Formula & System & Method & Remark & Result \\
\hline
HBr on F- and NH-terminated β-Si$_{3}$N$_{4}$(0001) (6.0 and 6.0 per nm², respectively) & not dissociated, surface concentration 0.67E14 cm-2 & r2SCAN+rVV10 & not checked against measurements & adsorption energy (negative if bound) -0.26 eV \\
SiH2(NHtBu)2 adsorbed on α-quartz SiO2(0001) with 9.7 geminal silanols per nm² & not dissociated, surface concentration 0.70E14 cm-2 & HSE06-D3//r2SCAN+rVV10 & the same calculation in r2SCAN+rVV10 missed its lab check & adsorption energy (negative if bound) -0.91 eV \\
tricarbonyl(2,3-dimethylbutadiene)ruthenium adsorbed on Si(100)-(2×1), with one Cl on each dimer atom & coverage 0.85 per nm², intact & rev-vdW-DF2//r2SCAN+rVV10 & not checked against measurements & adsorption energy (negative if bound) -0.47 eV \\
H$_{2}$O/α-Al$_{2}$O$_{3}$(0001) (clean surface) & not dissociated, surface concentration 0.73E14 cm-2 & HSE06-D3//r2SCAN+rVV10 & - & adsorption energy (negative if bound) -1.38 eV \\
Ti(OiPr)4 adsorbed on fluorinated monoclinic HfO2(-111), with 18.3 F per nm² & not dissociated, surface concentration 0.57E14 cm-2 & RPBE-D3//r2SCAN+rVV10 & not checked against measurements; the surface is metastable, as it has a lower form; a bond of the surface opens & adsorption energy (negative if bound) -1.73 eV \\
RhF$_{4}$/RhSi(011) (MnP-type, Si-terminated, axes b < a < c) & - & rev-vdW-DF2 & this method missed its lab check & adsorption energy E$_{ads}$ (negative = bound) -5.87 eV; E$_{form}$ (ref. Rh(s), HF(g), H$_{2}$(g)) -0.83 eV \\
BH$_{3}$ on (CH$_{3}$)$_{3}$CN-precovered Mo(110) (2.9 (CH$_{3}$)$_{3}$CN/nm²) & 1.75 nm² surface supercell & RPBE//rev-vdW-DF2 & the same calculation in rev-vdW-DF2 missed its lab check on clean surfaces & adsorption energy E$_{ads}$ (negative = bound) -2.04 eV \\
Si2Cl6 adsorbed on Ru(0001), with a full layer of H in fcc hollows & coverage 0.99 per nm², intact & vdW-DF2 & not checked against measurements & adsorption energy (negative if bound) -0.47 eV \\
SiCl$_{3}$I on Si-terminated C54-TiSi$_{2}$(111) & - & RPBE//rev-vdW-DF2 & the same calculation in rev-vdW-DF2 missed its lab check & adsorption energy E$_{ads}$ (negative = bound) 0.25 eV; reaction energy of formation from gaseous HCl, SiH$_{4}$, HI and H$_{2}$ -2.36 eV \\
Br$_{2}$ on an initially clean TiO$_{2}$(101) surface, anatase polymorph & not dissociated, surface concentration 0.86E14 cm-2 & r2SCAN+rVV10 & not checked against measurements & adsorption energy (negative if bound) -0.52 eV \\
HfCl4 adsorbed on Cu(100), with half a layer of Cl in fourfold hollows (c(2×2)) & coverage 0.99 per nm², intact & vdW-DF2 & not checked against measurements & adsorption energy (negative if bound) -0.43 eV \\
Hf(NMe2)4 adsorbed on hydroxylated β-Ga2O3(010), with 5.8 terminal OH and 5.8 bridging OH per nm² & coverage 0.73 per nm², intact & rev-vdW-DF2//r2SCAN+rVV10 & not checked against measurements; at best metastable, as a reacted form is lower in r2SCAN+rVV10 & adsorption energy (negative if bound) -1.37 eV \\
adsorbed HfF$_{4}$ on 4H-SiC(0001):OH with every surface Si site bearing one OH & not dissociated, surface concentration 1.02E14 cm-2 & rev-vdW-DF2//r2SCAN+rVV10 & not checked against measurements; an idealized termination & adsorption energy (negative if bound) -1.45 eV \\
C2H2 adsorbed on N-terminated ε-TaN(10-11) & - & r2SCAN+rVV10//rev-vdW-DF2 & the same calculation in rev-vdW-DF2 missed its lab check & adsorption energy E$_{ads}$ (negative = bound) -3.97 eV; formation energy w.r.t. CH$_{4}$(g) + H$_{2}$(g) 0.94 eV \\
atomic O adsorbed on bare Rh(111) & coverage 1.01 per nm² & r2SCAN+rVV10 & this method missed its lab check & adsorption energy (negative if bound) -5.07 eV; ΔE$_{ads}$ relative to ½ O$_{2}$(g) -2.24 eV \\
Si$_{2}$H$_{6}$ adsorbed on the Si-terminated HfSi(210) surface (b < c < a) & - & r2SCAN+rVV10//rev-vdW-DF2 & the same calculation in rev-vdW-DF2 missed its lab check & adsorption energy E$_{ads}$ (negative = bound) -1.78 eV; formation energy w.r.t. SiH$_{4}$(g) + H$_{2}$(g) -1.66 eV \\